Computed values

[hybrid DFT (HSE06)] Sr2CaPbO (space group P4/mmm) (remark: doubtful: it includes the strain energy of another functional's geometry): energy of mixing from Sr3PbO and Ca3PbO in the Pm-3m structure = 15.52 meV/atom